When the (001) face of delta-SrSiO<sub>3</sub> is calculated with r²SCAN+rVV10, the electron affinity χ from a semilocal functional is 0.88 eV and the ionisation potential from a semi-local functional is 6.00 eV.